Calculated properties

## AlHf4N5 [P3m1]
r2SCAN results
shear modulus: 136 GPa
E: 346 GPa

## Cs4FeO6Ru [P-1]
r2SCAN+U results
ΔHf: -1.58 eV atom⁻¹

## HfMoS2Te2 [P-3m1]
rev-vdW-DF2 results
calculated density: 6.90 g cm⁻³
decomposition energy ΔEd (compound minus competing phases): 6 meV per atom
D(EF): 0.11 per eV per atom

## BeP2 [P42/ncm]
HSE06 results
calculated lowest direct bandgap: 1.21 eV
calculated density: 2.42 g cm⁻³
measured: BeP2 (phase not stated): density = 2.49 g/cm³